First-principles data

compound	space group	theory	elastic constant C44 [GPa]	Poisson's ratio (Hill average)	longitudinal speed of sound in a polycrystal [km/s]	transverse speed of sound in a polycrystal [km/s]	elastic Debye temperature [K]
ScAl3O6	R3	MACE-MPA-0+D3(BJ) (machine-learned potential)	112.5	0.268	9.612	5.415	854.3